Calculated properties

According to mBJ, W4Se7S [Cm] (remark: doubtful) has an electron band mass of 0.51 m0.
According to PBE, rutile MgF$_{2}$ [P4$_{2}$/mnm] (ε$_{biax}$ = +2% in the (001) plane) has a unit-cell edge length a of 4.778 Å, a c lattice constant of 3.050 Å, a D$_{calc}$ of 2.972 g/cm³, a mean nearest-neighbour distance of 2.020 Å, a min. Mg–1NN distance of 2.020 Å and a d$_{max}$ from Mg to its first coordination shell of 2.053 Å. As measured, unstrained MgF2 (sellaite, P42/mnm) has a density of 3.148 g/cm³ (artificial material). As measured, unstrained MgF2 (tetragonal, P42/mnm) has a = 4.623, c = 3.052 Å (298 K).
According to PET-OMAD-S (machine-learned potential), orthorhombic PdGe (+1.2% [100]/[001] shear strain) has a strain energy per atom of 0.553 meV per atom and a shear stress component of 0.943 GPa.
According to PBE, Fe3Co2Pd [P4/mmm] has a formation energy from the elements of 0.0 eV atom⁻¹.
According to PBEsol, Al$_{4}$PAs$_{3}$ [Pmm2] ((001)-plane biaxial strain: +3%, cell clamped out of plane) has a mean nearest-neighbour distance of 2.465 Å, a min. As–1NN distance of 2.499 Å and a d$_{max}$ from As to its first coordination shell of 2.518 Å.
At the PET-MAD-S 1.6 (machine-learned potential) level, lead tin zinc telluride (Pb$_{3}$Sn$_{2}$ZnTe$_{6}$) [P4mm] shows a formation energy from the elements of -0.4 eV atom⁻¹.
At the PBE level, luzonite-type Ga$_{3}$AlAs$_{4}$ shows a computed E$_{g}$ (direct) of 0.807 eV. Experimentally, Ga0.75Al0.25As (alloy, F-43m) has a band gap of 1.81 eV (film, 300 K, direct, reflectivity).
At the LDA level, Sn2Ge2SSe3 [R-3m] (+2.4% biaxial strain in the (0001) plane) shows a strain energy per atom of 7.344 meV per atom and a mean biaxial stress (tension positive) of 2.196 GPa.